Calculated properties

PBE predicts that the (11-20) surface of Ni2CoSi6 (P-3m1, No. 164) (5.7 Å thick) has a γ_surf of 1.47 J/m².
PET-MAD-S 1.6 (machine-learned potential) predicts that the (11-20) surface of Ga3NAs2 (P3m1, No. 156) (5.6 Å thick) has a γ_surf of 0.47 J/m².
PW91 predicts that the (0001) surface of β-Ge3N4 (P63/m) (7.7 Å film) (remark: doubtful: it includes the strain energy of another functional's geometry) has a γ_surf of 1.90 J/m².
PET-OMat-S (machine-learned potential) predicts that the (001) surface of monoclinic ZrO2 (P21/c) (7.8 Å film) has a γ_surf of 1.16 J/m². In experiments on ZrO2 (monoclinic, P21/c), the mean surface energy is 3.4 J/m² (surface enthalpy, anhydrous surface, averaged over facets, calorimetry on nanoparticles).
r²SCAN+rVV10 gives the (010) surface of TiHfN (Cmmm, No. 65) (14.9 Å thick) (remark: doubtful: it includes the strain energy of another functional's geometry) a γ_surf of 3.10 J/m².
PBEsol predicts that the (11-20) surface of FeCo2 (P-6m2) (4.9 Å film) has a γ_surf of 2.72 J/m².
r²SCAN+D3(BJ) predicts that the (11-20) surface of SrSi2 (R-3m, No. 166) (3.9 Å thick) (remark: doubtful: it includes the strain energy of another functional's geometry) has a γ_surf of 0.91 J/m².
revPBE gives the (110) surface of rock-salt PbS (8.5 Å thick) (remark: doubtful: it includes the strain energy of another functional's geometry) a γ_surf of 0.14 J/m².
PBEsol gives the (110) surface of CoScTe (F-43m, No. 216) (6.4 Å thick) (remark: doubtful: it includes the strain energy of another functional's geometry) a γ_surf of 1.37 J/m².
r2SCAN predicts that the (111) surface of HgPt3 (Pm-3m, No. 221) (9.3 Å thick) has a γ_surf of 1.12 J/m².
PBEsol+D3(BJ) gives the (11-20) surface of LaAgF4 (R-3m) (6.2 Å film) a γ_surf of 0.80 J/m².
SevenNet-l3i5 (machine-learned potential) predicts that the (11-20) surface of ordered Sn0.5Ge0.5Se0.5Te0.5 (R3m, No. 160) (4.2 Å thick) has a γ_surf of 0.16 J/m².